Computed values

Q: What does ωB97M-V//r2SCAN+rVV10 give for the reaction Ru(dmbd)(CO)3 → RuC9H10O3(NH2)* (in which the surface's Si-N bond parts, with what it took from the surface in brackets; Ru(dmbd)(CO)3 = tricarbonyl(2,3-dimethylbutadiene)ruthenium) on amorphous Si3N4 with 4.3 NH2 and 4.3 NH per nm² (1.16 nm² cell) (remark: not checked against measurements; its edge-sharing tetrahedra may be unusually reactive; one patch of a glass that a learned potential made; the slab has a lower form)?
A: The energy change of reaction from isolated reactants to adsorbed products is -0.52 eV.

Task: estimate the PBEsol + non-self-consistent spin-orbit coupling on rescaled r2SCAN geometries result for an unsupported 0.72-nm-thick nanosheet with (010) faces, made of PtSi in Pnma (4-layer slab at 300 K, current in the [001] direction) (remark: not checked against measurements).
Answer: ballistic electrical conductance per unit transverse length 3.46 G₀/nm, ballistic conductance per unit cross-sectional area 0.372 ×10¹⁵ S/m², conductance per unit cross section relative to bulk in the ballistic limit 0.956 and bulk-normalized conductivity (CRTA, same τ as bulk) 0.491

Task: estimate the HSE06 result for Si in place of Hf in a stack of (001) monoclinic HfO2 between (001) Ti3AlC electrodes (2.9 Å from the electrode surface plane at interface 1, coordinated by 6 O, 7.5×10¹³ cm⁻²) (remark: one site in one model; another form of the defect shifts it differently; run without spin; only its sign was checked against measurements).
Answer: shift in electron barrier height (positive if the EWF increases) 0.04 eV

Task: estimate the r2SCAN result for Cr on Al's site in MgAl2O4 spinel in Fd-3m.
Answer: local magnetic moment on the Cr atom in charge state 0, within its PAW sphere 2.65 μB and local magnetic moment on the Cr atom in charge state -1, within its PAW sphere 3.35 μB

Task: estimate the HSE06 result for a Sc dopant on a C site (Sc_C) in 4H-SiC (at the 2b Wyckoff position with 4 Si nearest neighbours, average distance 1.88 Å) (remark: a lower state may be missing; a further charge may be stable; not checked against measurements).
Answer: highest thermodynamically stable charge state 3 e and lowest stable defect charge state -1 e

Q: What does LDA give for SrTiO3 in its perovskite form (pseudomorphic (111) layer, biaxial strain ε∥ = +0.5%, Cc) (remark: not checked against measurements)?
A: The strain energy referenced to the fully relaxed, stress-free cell is 3.2 meV per formula unit and the mean biaxial stress (negative if compressive) is 1.4 GPa.

Q: What does r2SCAN+rVV10 give for an adatom of Cr on free-standing monolayer 2H-MoTe2 (remark: the carrier is lower when delocalised; the same atoms are lower as another defect; such values missed their lab check)?
A: The (0/1-) thermodynamic transition level above the valence band edge is 1.58 eV, the (0/1-) thermodynamic transition level below the conduction band edge is -0.41 eV and the Fermi-level position of the 0/-1 charge-state transition, with the vacuum level as zero is -3.49 eV.

Q: What does DD-PBE0 give for one added water molecule (whole or as two hydroxyls) in amorphous In-Ga-Zn oxide (In:Ga:Zn = 1:3:6) (at a site beside a void where it rests at charge 0 as two hydroxyls, with O bonded to Ga at 1.93 Å, Zn at 2.18 Å, In at 2.28 Å, and O bonded to Zn at 2.00 Å, Zn at 2.08 Å, Ga at 2.12 Å, Fermi level at the conduction band minimum, against water vapour) (remark: a learned potential made the glass; not checked against measurements, and a related check on crystals missed; without dispersion; one site in one model)?
A: The energy of formation for charge state 0 is -0.82 eV.